Calculated properties

We ran DFT-r2SCAN on an In atom (bonded to 6 O at 2.07 to 2.42 Å) in amorphous InGaZnO<sub>4</sub> generated with a cooling rate of 270 K/ps (pristine, quenched model 7) (remark: such values missed their lab check, which had only other elements; a learned potential made the glass) and found that its indium-115 quadrupolar coupling C_Q is -260 MHz and its EFG asymmetry parameter η is 0.53.